| compound | symmetry | case | method | result |
|---|---|---|---|---|
| SrMg3La2 | P4/mmm | - | PBEsol | electronic DOS in a window of about ±0.2 eV centered on the Fermi energy 0.887 states/eV per atom; modulus of rigidity (Hill average) 18.57 GPa; aggregate Young's modulus Y (VRH) 46.15 GPa; c11 40.68 GPa; c12 25.84 GPa; c13 23.77 GPa |
| PbCd2Se3(010) slab | C2/c | 12.3 Å thick layer | HSE12 | theoretical Eg (direct) 1.926 eV |
| ordered In0.4Al0.6As(010) slab | Cm | 4.1 Å thick layer | r2SCAN+rVV10 | theoretical Eg (direct) 2.231 eV |
| Pb7SnSe8 | P-1 | neutral Se vacancy (site 2 of 4), 32-atom cell | r2SCAN | average outward movement of the atoms coordinating the defect site -0.097 Å; largest atomic shift in the host crystal 0.315 Å |